InGa₃P₂Sb₂ (P3m1, No. 156), (0001) biaxial strain, ε = +3%; r2SCAN meta-GGA; mean density of states in a window of roughly ±0.2 eV centred on E_F: 0.037 states/eV per atom; ΔE vs. the undeformed cell: 19.58 meV per atom; ⟨σ_∥⟩ (tension positive): 3.824 GPa
Sc-Pt-Ga compound Sc₃Pt₂Ga (P4/mmm, No. 123); LDA+SOC; mean density of states in a window of roughly ±0.2 eV centred on E_F: 0.571 states/eV per atom
PbCd2SeTe2 (P3m1), on the lattice of PbGe2SeTe2; DFT-LDA; mean density of states in a window of roughly ±0.2 eV centred on E_F: 0.181 states/eV per atom
Sc2HfO4 (Cmmm); r2SCAN meta-GGA; mean density of states in a window of roughly ±0.2 eV centred on E_F: 0.328 states/eV per atom